## hexagonal RhV3Nb2 (P6_3/mmc)
DFT (r2SCAN) results
remark: metallic, and in good metals electrons carry most of the heat
bulk over shear modulus: 2.62
longitudinal sound speed: 6.34 km/s
transverse sound speed: 3.19 km/s
mean sound speed: 3.58 km/s
Debye temperature: 430 K
minimum lattice thermal conductivity: 1.2 W/(m K)

## orthorhombic Nb2Ag2BaO7 (Imm2)
DFT (r2SCAN) results
bulk over shear modulus: 2.65
longitudinal sound speed: 5.46 km/s
transverse sound speed: 2.73 km/s
mean sound speed: 3.07 km/s
Debye temperature: 375 K
minimum lattice thermal conductivity: 1.0 W/(m K)

## cubic PdNi4V (F-43m)
DFT (r2SCAN) results
remark: metallic, and in good metals electrons carry most of the heat
bulk over shear modulus: 1.97
longitudinal sound speed: 6.19 km/s
transverse sound speed: 3.41 km/s
mean sound speed: 3.80 km/s
Debye temperature: 499 K
minimum lattice thermal conductivity: 1.4 W/(m K)

## monoclinic C8H10K2N2Zn (C2/c)
r²SCAN+rVV10 results
bulk over shear modulus: 2.14
longitudinal sound speed: 3.37 km/s
transverse sound speed: 1.81 km/s
mean sound speed: 2.02 km/s
Debye temperature: 255 K
minimum lattice thermal conductivity: 0.70 W/(m K)